[PBE+D3(BJ)] trigonal W4S3Se5 (space group P3m1, No. 156), P3m1 order with 25% unlike pairs: energy relative to the P3m1 ordering with 30% unlike pairs = 3.297 meV/atom